First-principles data

PBEsol gives SrBi2O6 in P-31m a m_e* of 0.37 m_e. optB88-vdW gives Ca2MgTeS2 in Immm, orthorhombic a m_h* (harmonic average over directions) of 0.421 m_e and a median energy of optical transitions of 5.504 eV.